{"formula": "ZnInGaO4", "sg": "R3m", "case": "sodium replacing gallium, ordered host, 1×10²⁰ defects per cm³ in charge state -2, at 300 K, within the RTA, excluding free-carrier scattering", "xc": "HSE06 (partly with r2SCAN force constants) + T-matrix and Boltzmann transport", "remark": "the same calculation in r2SCAN missed its lab check on dopants that give free carriers; the defect's scattering is probably a little low; the real, disordered material conducts heat much less well", "phonon mean free path Λ corresponding to a normalized cumulative thermal conductivity of 50% [nm]": 180}